Simulation summary

P63/mmc MoS2(0001) on P42/mnm FeF2(101) by r2SCAN+rVV10 => work of separation per unit area 0.354 J m⁻², smallest cross-interface atomic separation 2.86 Å, interface dipole potential step ΔV 0.176 eV
rock-salt LiF(100)/tetragonal ZrO₂(001) stack by r2SCAN+rVV10 => work of separation per unit area 0.481 J m⁻², smallest cross-interface atomic separation 2.00 Å, interface dipole potential step ΔV -1.30 eV
Fm-3m Cu(111) on C2/m BiSe2(100) by r2SCAN+rVV10 (remark: this method failed a lab check: work of separation) => work of separation per unit area 1.52 J m⁻²
bcc Na(111)/rhombohedral As(0001) stack by r2SCAN+rVV10 => work of separation per unit area 0.622 J m⁻², smallest cross-interface atomic separation 3.03 Å, Φ(Na) − Φ(As) -1.81 eV